Formula  System  Method  Remark  Removal energy (at the easiest site found, with any ligands taken from the surface) [eV]
Cu(110) + 16.7 H/nm² (adsorbed on the bare surface)  removal of one surface atom as CuH(g), 0.72 nm² surface cell  rev-vdW-DF2//r²SCAN+rVV10  not checked against measurements; a rebuilt layer, which a real surface needn't reach; an upper bound  2.84
restructured amorphous Ta2O5 surface bearing OH groups following uptake of 6.3 HF per nm²  removal of one surface atom as H2O(g), 1.27 nm² surface cell  rev-vdW-DF2//r²SCAN+rVV10  not checked against measurements; a rebuilt layer, which a real surface needn't reach; an upper bound; one patch of a glass that a learned potential made  0.87
initially clean monoclinic ZrO2(-111) with 1.5 HCl per nm² adsorbed  removal of one surface atom as H2O(g), 1.33 nm² surface cell  r²SCAN+rVV10  not checked against measurements; an upper bound  2.55
initially bare RuO2(110) after substitution of 0.9 O per nm², each by 2 Cl  removal of one surface atom as RuCl(g), 1.18 nm² surface cell  r²SCAN+rVV10  not checked against measurements; an upper bound; r2SCAN+rVV10's magnetism here may be an artefact  7.95